| Compound | Case | Functional | Remark | Result |
|---|---|---|---|---|
| Si0.5Ge0.5(100)-(2×1) with the dangling bond of each dimer atom saturated by one H | SiHCl3 adsorbed, supercell area of 1.22 nm² | transition-state theory on optB88-vdW//r2SCAN+rVV10 | not checked against measurements; one random arrangement of the alloy | log10(k_des/s⁻¹) for molecular desorption at 150 °C 12.1; log10(k_des/s⁻¹) for molecular desorption at 250 °C 12.8 |
| bare W(110) surface | bis(tert-butylimido)bis(dimethylamido)molybdenum adsorbed on a full inhibitor layer of bis(dimethylamino)dimethylsilane (bound by SiMe2(NMe2)2 → SiC4H12N* + C2H6N*; 1.3 per nm²), supercell area of 1.48 nm² | transition-state theory on r2SCAN+rVV10 | not checked against measurements; with estimated vibrations | log10(k_des/s⁻¹) for molecular desorption at 150 °C 11.8 |
| a-Al2O3 with a surface OH coverage of 7.2 per nm² | tricarbonyl(cycloheptatriene)molybdenum adsorbed on a full inhibitor layer of aniline (bound by aniline + OH* → C6H6N* + H2O; 4.5 per nm²), supercell area of 1.11 nm² | transition-state theory on r2SCAN+rVV10 | not checked against measurements; one patch of a glass that a learned potential made; the slab has a lower form; with estimated vibrations | log10(k_des/s⁻¹) for molecular desorption at 150 °C 12.3 |
| clean (100) surface of TiN | dicarbonyl(methylcyclopentadienyl)(nitrosyl)molybdenum adsorbed on a full inhibitor layer of butanethiol (bound by BuSH → C4H9S* + ½ H2; 5.6 per nm²), less one molecule per cell,, supercell area of 1.78 nm² | transition-state theory on optB88-vdW//r2SCAN+rVV10 | not checked against measurements; the reference layer relaxed to a lower form; with estimated vibrations | log10(k_des/s⁻¹) for molecular desorption at 150 °C 10.3; log10(k_des/s⁻¹) for molecular desorption at 250 °C 11.8; log10(k_des/s⁻¹) for molecular desorption at 350 °C 12.7 |
| a-InGaZnO4 with a surface OH coverage of 6.9 per nm² | tetrakis(dimethylamido)hafnium adsorbed on a full inhibitor layer of butanethiol (bound by BuSH + OH* → C4H9S* + H2O; 5.2 per nm²), supercell area of 1.16 nm² | transition-state theory on HSE06-D3(BJ)//r2SCAN+rVV10 | not checked against measurements; one patch of a glass that a learned potential made; the slab has a lower form; with estimated vibrations | log10(k_des/s⁻¹) for molecular desorption at 150 °C 11.7 |
| bare Ru(0001) surface | methoxo(methyl)bis(methylcyclopentadienyl)hafnium adsorbed on a full inhibitor layer of ethanol (bound by EtOH → C2H5O* + ½ H2; 5.7 per nm²), less one molecule per cell,, supercell area of 1.57 nm² | transition-state theory on r2SCAN+rVV10 | not checked against measurements; with estimated vibrations | log10(k_des/s⁻¹) for molecular desorption at 150 °C 11.7 |
| bare Cu(111) surface | tricarbonyl(trimethylenemethane)ruthenium adsorbed on a full inhibitor layer of aniline (bound by aniline → C6H6N* + ½ H2; 5.4 per nm²), less one molecule per cell,, supercell area of 1.48 nm² | transition-state theory on optB88-vdW//r2SCAN+rVV10 | not checked against measurements; with estimated vibrations | log10(k_des/s⁻¹) for molecular desorption at 150 °C 11.3; log10(k_des/s⁻¹) for molecular desorption at 250 °C 12.5 |
| a-Ta2O5 with a surface OH coverage of 4.7 per nm² | tetrakis(dimethylamido)hafnium adsorbed on a full inhibitor layer of (dimethylamino)trimethylsilane (bound by SiMe3(NMe2) + H* → SiC3H9* + C2H7N; 3.9 per nm²), supercell area of 1.27 nm² | transition-state theory on optB88-vdW//r2SCAN+rVV10 | not checked against measurements; one patch of a glass that a learned potential made; the slab has a lower form; with estimated vibrations | log10(k_des/s⁻¹) for molecular desorption at 150 °C 9.0; log10(k_des/s⁻¹) for molecular desorption at 250 °C 11.0; log10(k_des/s⁻¹) for molecular desorption at 350 °C 12.3 |
| β-Si3N4(0001) with mixed OH/NH termination (6.0 and 6.0 groups per nm², respectively) | tetrakis(dimethylamido)hafnium adsorbed on a full inhibitor layer of bis(dimethylamino)dimethylsilane (bound by SiMe2(NMe2)2 + H* → SiC4H12N* + C2H7N; 2.0 per nm²), supercell area of 1.50 nm² | transition-state theory on HSE06-D3(BJ)//r2SCAN+rVV10 | not checked against measurements; the slab has a lower form; with estimated vibrations | log10(k_des/s⁻¹) for molecular desorption at 150 °C 12.5 |
| H/Si(100)-(2×1) at one H per dimer atom | Si2Cl6 adsorbed, supercell area of 1.18 nm² | transition-state theory on ωB97M-V//r2SCAN+rVV10 | not checked against measurements | log10(k_des/s⁻¹) for molecular desorption at 150 °C 10.8; log10(k_des/s⁻¹) for molecular desorption at 250 °C 12.1; log10(k_des/s⁻¹) for molecular desorption at 350 °C 12.9 |
| a-SiO2 with a surface OH coverage of 4.1 per nm² | MoCl5 adsorbed on a full inhibitor layer of (dimethylamino)trimethylsilane (bound by SiMe3(NMe2) + H* → SiC3H9* + C2H7N; 2.8 per nm²), supercell area of 1.45 nm² | transition-state theory on rev-vdW-DF2//r2SCAN+rVV10 | not checked against measurements; one patch of a glass that a learned potential made; the slab has a lower form; with estimated vibrations | log10(k_des/s⁻¹) for molecular desorption at 250 °C 13.0 |
| amorphous HfO2 with 6.7 OH per nm², carrying the product of Ru(dmbd)(CO)3 → Ru(dmbd)(CO)2* + CO | H2 adsorbed, 1.19 nm² cell | transition-state theory on rev-vdW-DF2//r2SCAN+rVV10 | not checked against measurements; one patch of a glass that a learned potential made; the precursor's own reaction is doubtful | log10(k_des/s⁻¹) for molecular desorption at 350 °C 13.1; log10(k_des/s⁻¹) for molecular desorption at 450 °C 13.0 |
| θ-TaN(0001), with a full layer of NH in the places of the next N | H2 adsorbed, 0.89 nm² cell | transition-state theory on rev-vdW-DF2//r2SCAN+rVV10 | not checked against measurements; its electronic state is in doubt | log10(k_des/s⁻¹) for molecular desorption at 350 °C 13.0; log10(k_des/s⁻¹) for molecular desorption at 450 °C 12.9 |
| bare Pt(111) | tricarbonyl(trimethylenemethane)ruthenium adsorbed on a full inhibitor layer of butanethiol (bound by BuSH → C4H9S* + ½ H2; 5.4 per nm²), less one molecule per cell,, 1.67 nm² cell | transition-state theory on optB88-vdW//r2SCAN+rVV10 | not checked against measurements; with estimated vibrations | log10(k_des/s⁻¹) for molecular desorption at 150 °C 9.3; log10(k_des/s⁻¹) for molecular desorption at 250 °C 10.9; log10(k_des/s⁻¹) for molecular desorption at 350 °C 12.0 |
| bare Mo(110) surface | bis(ethylbenzene)molybdenum adsorbed on a full inhibitor layer of butanethiol (bound by BuSH → C4H9S* + ½ H2; 5.9 per nm²), supercell area of 1.54 nm² | transition-state theory on optB88-vdW//r2SCAN+rVV10 | not checked against measurements; a structure isn't fully relaxed; with estimated vibrations | log10(k_des/s⁻¹) for molecular desorption at 150 °C 12.1 |
| OH-covered Cu2O(100) (5.6 bridging OH per nm²), a model for native Cu oxide | tricarbonyl(trimethylenemethane)ruthenium adsorbed on a full inhibitor layer of acetylacetone (enol) (bound by Hacac + OH* → C5H7O2* + H2O; 2.8 per nm²), less one molecule per cell,, supercell area of 1.43 nm² | transition-state theory on rev-vdW-DF2//r2SCAN+rVV10 | not checked against measurements; with estimated vibrations | log10(k_des/s⁻¹) for molecular desorption at 150 °C 12.7 |
| bare C54-TiSi2(001) | tetrakis(dimethylamido)hafnium adsorbed on a full inhibitor layer of butanethiol (bound by BuSH → C4H9S* + H*; 5.1 per nm²), less one molecule per cell,, 1.57 nm² cell | transition-state theory on rev-vdW-DF2//r2SCAN+rVV10 | not checked against measurements; the slab has a lower form; with estimated vibrations | log10(k_des/s⁻¹) for molecular desorption at 150 °C 12.3 |
| bare Ir(111) surface | H2 adsorbed, supercell area of 1.02 nm² | transition-state theory on rev-vdW-DF2//r2SCAN+rVV10 | this method missed its lab check on desorption | log10(k_des/s⁻¹) for molecular desorption at 150 °C 11.6; log10(k_des/s⁻¹) for molecular desorption at 250 °C 11.5; log10(k_des/s⁻¹) for molecular desorption at 350 °C 11.4; log10(k_des/s⁻¹) for molecular desorption at 450 °C 11.3 |
| a-TiO2 with a surface OH coverage of 4.1 per nm² | tricarbonyl(trimethylenemethane)ruthenium adsorbed on a full inhibitor layer of 3-hexyne (bound by hexyne + H* → C6H11*; 2.7 per nm²), supercell area of 1.46 nm² | transition-state theory on optB88-vdW//r2SCAN+rVV10 | not checked against measurements; one patch of a glass that a learned potential made; with estimated vibrations | log10(k_des/s⁻¹) for molecular desorption at 150 °C 11.1; log10(k_des/s⁻¹) for molecular desorption at 250 °C 12.3 |
| 4H-SiC(0001):H (one Si–H bond per topmost Si) | (dimethylamino)trimethylsilane adsorbed, supercell area of 0.98 nm² | transition-state theory on ωB97M-V//r2SCAN+rVV10 | not checked against measurements; on the hexagonally stacked one of this polytype's two terraces | log10(k_des/s⁻¹) for molecular desorption at 150 °C 11.5; log10(k_des/s⁻¹) for molecular desorption at 250 °C 12.5 |